Computed values

Task: estimate the revPBE result for the europium telluride EuTe in No. 225.
Answer: largest spin moment on one atom 7.020 μB
In the lab, it shows an ordered moment of 6.94 μB (NaCl type, for Eu, extrapolated to 0 K).

Q: What does PBE give for V2CoNiSi2 in R3m?
A: The largest spin moment on one atom is 0.545 μB.